Simulation summary

1. ScPd4Au4 (I4/mmm): r²SCAN mean atomic volume 16.4 Å³/atom
2. NpBaLiSe3 (No. 63): r2SCAN+rVV10 mean atomic volume 27.4 Å³/atom
3. GaAu3Ag2 (No. 15): r²SCAN mean atomic volume 17.3 Å³/atom
4. Cs5S2I (No. 140): r2SCAN+rVV10 mean atomic volume 43.2 Å³/atom